Simulation summary

HSE06 on r²SCAN geometries gives a Ga atom (bonded to 4 O at 1.81 to 1.89 Å) in a-InGaZnO4 obtained at a quenching rate of 3 K ps⁻¹ (quenched sample no. 2, free of defects) (remark: such values missed their lab check; a learned potential made the glass) a quadrupole interaction constant C_Q of the ⁷¹Ga nucleus of 9.2 MHz.
HSE06 on r²SCAN geometries predicts that a Ga atom (bonded to 4 O; 2.22 Å from the defect) at interstitial H (charge -1; as H on metal; nearest metals Zn at 1.6 Å, Ga at 2.2 Å, Zn at 2.7 Å, Ga at 2.9 Å and In at 3.0 Å) in a-InGaZnO (In:Ga:Zn = 1:3:2) (remark: such values missed their lab check; a learned potential made the glass; usually not the lowest form at this charge) has a quadrupole interaction constant C_Q of the ⁷¹Ga nucleus of -15.7 MHz.
HSE06 on r²SCAN geometries predicts that a Ga atom (bonded to 4 O at 1.82 to 1.85 Å) in non-crystalline In-Ga oxide of metal composition In:Ga = 3:1 (quenched sample no. 4, free of defects) (remark: such values missed their lab check; a learned potential made the glass) has a quadrupole interaction constant C_Q of the ⁷¹Ga nucleus of 8.9 MHz.
HSE06 on r²SCAN geometries predicts that a Ga atom (bonded to 5 O at 1.83 to 2.27 Å) in amorphous In-Ga-Zn oxide (In:Ga:Zn = 3:1:1) (defect-free, quenched sample 1) (remark: such values missed their lab check; a learned potential made the glass) has a quadrupole interaction constant C_Q of the ⁷¹Ga nucleus of 25.1 MHz.
r2SCAN meta-GGA predicts that a Ga atom (bonded to 4 O; 3.46 Å from the defect) at an O vacancy (charge 0; the missing O was bonded to 2 In and 1 Ga; nearest metals In at 1.5 Å, In at 1.8 Å, Ga at 1.9 Å, Ga at 3.5 Å and In at 3.6 Å) in non-crystalline In-Ga oxide of metal composition In:Ga = 2:1 (remark: such values missed their lab check; a learned potential made the glass) has a quadrupole interaction constant C_Q of the ⁷¹Ga nucleus of -11.9 MHz and an EFG asymmetry parameter η of 0.89.
r2SCAN meta-GGA predicts that a Ga atom (bonded to 4 O; 3.43 Å from the defect) at interstitial H (charge -1; as a hydroxyl; nearest metals Ga at 2.7 Å, In at 2.7 Å, In at 2.8 Å, In at 2.9 Å and In at 3.1 Å) in a-InGaZnO (In:Ga:Zn = 2:2:1) (remark: such values missed their lab check; a learned potential made the glass; metals trap two of the electrons, and in HSE06 such forms are almost never as stable as charge +1) has a quadrupole interaction constant C_Q of the ⁷¹Ga nucleus of -14.0 MHz and an EFG asymmetry parameter η of 0.06.
r2SCAN meta-GGA predicts that a Ga atom (bonded to 4 O; to 5 O without the defect; 3.04 Å from the defect) at interstitial H (charge -1; as H on metal; nearest metals Ga at 1.7 Å, In at 1.9 Å, In at 3.0 Å, Ga at 3.0 Å and In at 3.2 Å) in a-InGaZnO (In:Ga:Zn = 2:1:2) (remark: such values missed their lab check; a learned potential made the glass; usually not the lowest form at this charge) has a quadrupole interaction constant C_Q of the ⁷¹Ga nucleus of 32.1 MHz and an EFG asymmetry parameter η of 0.27.
r2SCAN meta-GGA predicts that a Ga atom (bonded to 5 O; 3.01 Å from the defect) at interstitial H (charge -1; as H on metal; nearest metals Ga at 1.8 Å, In at 2.1 Å, Zn at 2.6 Å, Zn at 2.7 Å and In at 3.0 Å) in a-InGaZnO (In:Ga:Zn = 2:1:1) (remark: such values missed their lab check; a learned potential made the glass; usually not the lowest form at this charge) has a quadrupole interaction constant C_Q of the ⁷¹Ga nucleus of 15.1 MHz and an EFG asymmetry parameter η of 0.39.
r²SCAN with semicore states predicts that a Ga atom (bonded to 4 O at 1.79 to 1.88 Å) in Ga2O3 in the amorphous phase (quenched sample no. 2, free of defects) (remark: such values missed their lab check; a learned potential made the glass) has a quadrupole interaction constant C_Q of the ⁷¹Ga nucleus of 40.5 MHz.
r2SCAN meta-GGA predicts that a Ga atom (bonded to 5 O; 3.32 Å from the defect) at interstitial H (charge -1; as a hydroxyl; nearest metals Ga at 2.4 Å, Ga at 2.4 Å, Ga at 2.4 Å, Ga at 2.5 Å and Ga at 2.8 Å) in a-InGaZnO (In:Ga:Zn = 1:4:1) (remark: such values missed their lab check; a learned potential made the glass; it may ionize in a larger cell; metals trap two of the electrons, and in HSE06 such forms are almost never as stable as charge +1) has a quadrupole interaction constant C_Q of the ⁷¹Ga nucleus of 16.2 MHz and an EFG asymmetry parameter η of 0.26.
r²SCAN with semicore states gives a Ga atom (bonded to 4 O at 1.76 to 1.87 Å) in non-crystalline Ga-Zn oxide of metal composition Ga:Zn = 2:1 (quenched sample no. 1, free of defects) (remark: such values missed their lab check; a learned potential made the glass; the sign means little, as η is near 1) a quadrupole interaction constant C_Q of the ⁷¹Ga nucleus of -21.2 MHz.
LAK on r²SCAN geometries gives a Ga atom (bonded to 4 O at 1.80 to 1.98 Å) in non-crystalline Ga-Zn oxide of metal composition Ga:Zn = 5:1 (quenched sample no. 2, free of defects) (remark: such values missed their lab check; a learned potential made the glass; the sign means little, as η is near 1) a quadrupole interaction constant C_Q of the ⁷¹Ga nucleus of 24.9 MHz.
LAK on r²SCAN geometries gives a Ga atom (bonded to 5 O; 3.02 Å from the defect) at interstitial H (charge +1; as a hydroxyl; nearest metals Zn at 2.3 Å, Zn at 2.5 Å, Ga at 2.5 Å, In at 2.9 Å and Ga at 3.0 Å) in a-InGaZnO (In:Ga:Zn = 1:1:2) (remark: such values missed their lab check; a learned potential made the glass) a quadrupole interaction constant C_Q of the ⁷¹Ga nucleus of 23.7 MHz.